First-principles data

With PBEsol, we obtain for a (001)-cut slab of LiTiO2 (about 8 Å thick, with Ni for the outermost Ti) a mean distance to the nearest neighbour of 1.978 Å, a height between the outermost atoms of 7.054 Å and a distance from a replaced site to the nearest atom of the rest of the film of 2.015 Å.

With PBE+D3(BJ), we obtain for an atomically thin sheet of BiSbS3 [C2/m] (1 layer) a mean distance to the nearest neighbour of 2.548 Å, a height between the outermost atoms of 6.489 Å, a lattice constant a of 3.829 Å and a lattice constant b of 14.12 Å.